Computed values

Y at the Σ3 (111)[1-10] symmetric tilt grain boundary of bcc Mo, solute on the Mo site 2.9 Å away from the interface plane, boundary area of 0.69 nm² per solute atom
functional: r2SCAN
remark: this method missed its lab check
segregation energy from a substitutional site in bulk Mo (negative if bound): 0.12 eV